Q: What does rSCAN give for MoIrO6 (molybdenum iridium oxide) (space group P4/mmm)?
A: The Fermi-level density of states is 0.348 states/eV per atom.

Q: What does GGA-PBEsol give for Cu2CdSnO4 (copper cadmium tin oxide) (space group P-3m1)?
A: The Fermi-level density of states is 0.362 states/eV per atom, the DOS spin polarization near EF is -52.05 % and the largest on-site spin moment is 0.171 μB.

Q: What does revPBE give for Ga2NP (space group P3m1) (+3% biaxial strain in the (0001) plane, other dimensions held)?
A: The Fermi-level density of states is 0.088 states/eV per atom.

Q: What does DFT-LDA give for CdIn2SiO4 (space group P-3m1) (remark: doubtful)?
A: The Fermi-level density of states is 0.277 states/eV per atom.